crystal & symmetry & theory & formation energy per atom [eV/atom] \\
\hline
Pd7SbAs2 & I4/mmm & DFT-r2SCAN & -0.38 \\
TmNiB4 & Pbam & DFT-r2SCAN & -0.62 \\
CeSeCl & P21/c & r2SCAN+rVV10 & -2.42 \\
RbScVBr$_{6}$ & #163 & r2SCAN+U+rVV10 & -1.70 \\